Al2Se5 [I4/m, no. 87] (+1% biaxial strain in the (001) plane, other dimensions held) was studied in PBEsol+D3(BJ)-ATM, where its E_strained − E_unstrained equals 1.094 meV/atom and its average in-plane stress (σxx + σyy)/2 (tensile > 0) equals 0.756 GPa.